Computed values

Cs2SnGe3O9 (space group P63/m) by hybrid DFT (HSE06) => calculated least direct gap 4.86 eV, density 5.05 g/cm³, energy above competing phases -41 meV/atom
M-TaErO₄ by hybrid DFT (HSE06) (remark: 4f levels left out) => calculated band gap 5.8 eV
Ca6ZrO8 (space group Fm-3m), (210) surface by DFT (r2SCAN) => surface energy 1.3 J/m²
orthorhombic Sc₂RbF₇ (space group Cmmm, no. 65) by r2SCAN+rVV10 => bulk modulus 87 GPa
(105) tetragonal Co₂YB₂ surface (space group I4/mmm, no. 139), spin polarisation off by DFT (r2SCAN) => work function 3.3 eV
alpha-ZnP₂O₆ by r2SCAN+rVV10 => calculated band gap 5.7 eV
(121) tetragonal IrZr₄ surface (space group I4/m, no. 87) by r2SCAN+rVV10 => work function 4.1 eV
orthorhombic GaNi₂Gd (space group Pnma, no. 62) by DFT (r2SCAN) => bulk modulus 111 GPa